Calculated properties

r2SCAN+D3(BJ) predicts that Au3 Bi1 Ca4 in R-3m, No. 166 (remark: doubtful: it includes the strain energy of another functional's geometry) has a formation enthalpy of -0.87 eV per atom.

optB86b-vdW predicts that a neutral tin vacancy defect (5-fold site) in stannous chloride (SnCl$_2$) in C2/m, No. 12 (27-atom cell, Cl-rich) (remark: doubtful: it includes the strain energy of another functional's geometry) has a formation energy E$_f$ of -1.80 eV.

DFT-r2SCAN gives a palladium substitutional on gold (next to 8 Au and 4 Cu) in Au4 Cu1 in I4/mmm, No. 139 (1 in 20) (remark: doubtful: the k-mesh, or the interpolation on it, may be too coarse) a N(E) within ~0.4 eV of E$_F$ of 0.256 states/eV per atom.

vdW-DF2 predicts that silver at a substitutional site (site 1 of 2) in ST12 germanium (1 in 48) (remark: doubtful: it includes the strain energy of another functional's geometry) has a substitution energy E$_{sub}$ of 1.32 eV.

DFT-r2SCAN gives the (110) Co2 Ti3 surface in P4/mmm, No. 123 (4.2 Å film) (remark: doubtful) a work function Φ of 4.09 eV.

HSE12s+SOC gives the (11-20) Au1 Ba1 Mg1 Zn1 surface in R3m, No. 160 (9.4 Å film) a N(E) within ~0.2 eV of E$_F$ of 0.588 states/eV per atom.

MACE-MPA-0 (machine-learned potential) predicts that the (010) surface of Sc3SbSe2 in C2/c (17.6 Å film) has an E$_{surf}$ of 0.74 J/m^2.

DFT-PBEsol predicts that Ir1 Ni1 Sc1 Y1 in F-43m, No. 216 has a theoretical band gap of 0.00 eV.

DFT-HSE06 predicts that a (100) slab of Ni7 Pd5 (about 12 Å thick ({10-12} on the underlying hexagonal axes), with Fe for the outermost Pd) has a N(E) within ~0.2 eV of E$_F$ of 0.290 states/eV per atom, a near-E$_F$ spin polarization of -21.55 % and a maximum atom-resolved spin moment of 3.370 μ_B.

DFT-r2SCAN predicts that neutral interstitial oxygen in Ac3 I1 O4 in P4/mmm, No. 123 (32-atom cell) has a largest displacement magnitude among host-lattice atoms of 0.480 Å.

HSE06+D3 predicts that Cl2 Nb1 Se2 in P-1, No. 2 has a theoretical E$_g$^dir of 2.039 eV and a m$_h$* (harmonic average over directions) of 2.303 m₀.

mBEEF gives Ta substituting for Mo in Mo3Ni in Pm-3n (1 in 24) a N(E) within ~0.4 eV of E$_F$ of 1.059 states/eV per atom.

DFT-PBEsol predicts that Cr2 Ge1 Mn1 Se6 in R3, No. 146 has a N(E) within ~0.4 eV of E$_F$ of 0.446 states/eV per atom, a near-E$_F$ spin polarization of 19.43 % and a maximum atom-resolved spin moment of 3.353 μ_B.

DFT-r2SCAN gives a (110) slab of Co1 Ga1 Sc2 (about 9 Å thick, with Cu for the outermost Ga) a N(E) within ~0.2 eV of E$_F$ of 0.863 states/eV per atom.

PET-OMAD-S (machine-learned potential) gives the (110) Cu2 Mg3 Rh1 surface in P4/mmm, No. 123 (8.9 Å film) an E$_{surf}$ of 1.22 J/m^2.

DFT-r2SCAN predicts that a neutral rhodium vacancy defect in N3 Rh1 Sr3 in P6$_3$/m, No. 176 (28-atom cell, from the pure elements) has a formation energy E$_f$ of 3.70 eV.

rev-vdW-DF2 predicts that Ag4 Ti1 in I4/m, No. 87 (remark: doubtful: the average over energy may be far from the value at the Fermi level itself, and can even change the other way) has a N(E) within ~0.2 eV of E$_F$ of 0.733 states/eV per atom.

DFT-r2SCAN predicts that the (100) C1 Mo3 N1 Ta1 surface in Imm2, No. 44 (6.4 Å film) has an E$_{surf}$ of 2.11 J/m^2.

HSEsol predicts that the (110) Ge4 Mo1 W1 surface in P4/mmm, No. 123 (11.7 Å film) (remark: doubtful: it includes the strain energy of another functional's geometry) has an E$_{surf}$ of 2.25 J/m^2.

DFT-PBEsol gives the (110) surface of NbW2Mo in Fm-3m (11.2 Å film) a theoretical band gap of 0.00 eV.

DFT-PBEsol predicts that Mn5 Te6 in R-3, No. 148 has a formation enthalpy of -0.08 eV per atom.

SOGGA gives a bromine substitutional on oxygen (5-fold site) in Ba4 Ir2 O9 in P-3m1, No. 164 (1 in 18) (remark: doubtful: it includes the strain energy of another functional's geometry) a substitution energy E$_{sub}$ of 1.24 eV.

HISS predicts that a (111) slab of lithium hexahydridoplatinate(IV) (Li$_2$PtH$_6$) in Fm-3m, No. 225 (3.8 Å film) has a theoretical E$_g$^dir of 6.130 eV.

BEEF-vdW gives TaB in Cmcm a N(E) within ~0.4 eV of E$_F$ of 0.212 states/eV per atom.

DFT-PBEsol predicts that a nitrogen substitutional on oxygen (1-fold site) in F3 O4 P1 Sn3 in P1, No. 1 (1 in 12) has a substitution energy E$_{sub}$ of 4.24 eV.

DFT-PBEsol gives Ga1 In1 P2 in Cm, No. 8 an average volume per atom of 22.6 Å^3/atom.

r2SCAN+rVV10 predicts that a neutral sulfur vacancy defect (site 4 of 8) in Cd5 S8 Se2 Zn5 in Cm, No. 8 (40-atom cell, from the pure elements) (remark: doubtful: it includes the strain energy of another functional's geometry) has a formation energy E$_f$ of 3.07 eV.

DFT-r2SCAN predicts that an iron substitutional on nickel in Ge1 Ni2 Pd2 Si1 in P4mm, No. 99 (1 in 8) has a N(E) within ~0.4 eV of E$_F$ of 0.308 states/eV per atom.

HISS gives neutral arsenic on the antimony site in a sheet of As1 O3 Sb1 (30-atom cell) (remark: doubtful) an EA of 1.33 eV.

r2SCAN+rVV10 gives a neutral Ni vacancy in PdNi2Se2 in C2/m (40-atom cell) a N(E) within ~0.4 eV of E$_F$ of 0.706 states/eV per atom.

DFT-PBEsol predicts that the (10-10) surface of ZrTa2 in P63/mmc (9.6 Å film) has an E$_{surf}$ of 2.21 J/m^2.

DFT-r2SCAN gives NiPd3Si4 in I4mm a ρ$_{calc}$ of 7.511 g/cm^3, a nearest-neighbor distance averaged over all atoms of 2.413 Å, a lattice parameter a of 4.694 Å, a c lattice constant of 9.840 Å, a mean Ni–neighbor distance (10 nearest neighbors) of 2.616 Å and a mean Pd–neighbor distance (10 nearest neighbors) of 2.644 Å.